First-principles data

PET-OMat-S (machine-learned potential) predicts that Ga8As7N (P3m1) has an energy of mixing ΔE_mix (reference states: GaN and GaAs, both in space group P63mc) of 84.49 meV/atom.